A-site-ordered perovskite Cu3Fe4SrO12, neutral V_Fe, supercell of 40 atoms by HSEsol -> net spin moment of the cell 22.07 μB, largest spin moment on one atom 4.054 μB
monoclinic Ga4CaO7 [C2/c], vanadium dopant on a gallium site (site 2 of 2), 1 in every 8 substituted by PBEsol -> net spin moment of the cell 1.944 μB, largest spin moment on one atom 1.381 μB
hexagonal Gd2O3 [P-3m1], Na_Gd, doped with 25% sodium by TASK -> net spin moment of the cell 19 μB, largest spin moment on one atom 6.753 μB
CaGeO3 wollastonite [P-1], Bi substituting for Ge (site 2 of 3), 1 in 6 by r²SCAN+D3(BJ)-ATM -> net spin moment of the cell 1 μB, largest spin moment on one atom 0.425 μB
rhombohedral SnGa2MgO6 [R3], neutral V_Mg, supercell of 40 atoms by SCAN -> net spin moment of the cell 2 μB, largest spin moment on one atom 0.336 μB
triclinic BiSc2SbTe6 [P1], As_Te (site 4 of 6), 1 in every 18 substituted by optB88-vdW (remark: doubtful: the moment doesn't fit the electron count, so bands are partly filled on this k-mesh) -> net spin moment of the cell 0.648 μB, largest spin moment on one atom 0.166 μB
Hf3Cr2Mn7 [C2/m], neutral Hf vacancy (16-fold site), 36-atom cell by r2SCAN (remark: doubtful: the cell may not be fully relaxed) -> net spin moment of the cell 43.28 μB, largest spin moment on one atom 3.471 μB
triclinic MnSb2S4 [P-1], N_S (site 2 of 4), 1 in every 16 substituted by B1WC (remark: not the ground state) -> net spin moment of the cell 19 μB, largest spin moment on one atom 4.410 μB
3R-CuScO2, Ta_Sc, 1 in every 7 substituted by r²SCAN+SOC (remark: doubtful: the moment doesn't fit the electron count, so bands are partly filled on this k-mesh) -> net spin moment of the cell 0.847 μB, largest spin moment on one atom 0.626 μB, largest orbital moment on one atom, in size 0.035 μB
orthorhombic VAgCs2S4 [Fddd], Ti_V, 1 in every 4 substituted by PBEsol (remark: doubtful) -> net spin moment of the cell 0.913 μB
orthorhombic GaInSc4N6 [Pmm2], neutral V_Sc (site 4 of 4), supercell of 24 atoms by PBEsol+SOC (remark: doubtful: the moment doesn't fit the electron count, so bands are partly filled on this k-mesh) -> net spin moment of the cell 0.636 μB, largest spin moment on one atom 0.172 μB, largest orbital moment on one atom, in size 0.000 μB
trigonal In2ScN3 [P-3m1], Mg_Sc, 1 in every 4 substituted by r²SCAN+D3(BJ) (remark: doubtful) -> net spin moment of the cell 0.249 μB, largest spin moment on one atom 0.042 μB
monoclinic BiLuBa2O6 [C2/m], Si_Bi, 1 in every 4 substituted by r²SCAN+D3(BJ) -> net spin moment of the cell 1 μB, largest spin moment on one atom 0.203 μB
triclinic RuLaBa2O6 [P-1], neutral V_Ba, supercell of 30 atoms by r2SCAN (remark: not the ground state) -> net spin moment of the cell 7 μB, largest spin moment on one atom 1.542 μB
rhombohedral Al3GaIn2N6 [R3], C_N (site 2 of 4), 1 in every 24 substituted by TASK -> net spin moment of the cell 1 μB, largest spin moment on one atom 0.314 μB
tetragonal LuFr3F6 [I4/m], neutral V_Fr (8-fold site), supercell of 30 atoms by r2SCAN -> net spin moment of the cell 1 μB, largest spin moment on one atom 0.153 μB